Simulation summary

[HSE06] LiNbO3-type magnesium metastannate: volume = 11.1 Å³ per atom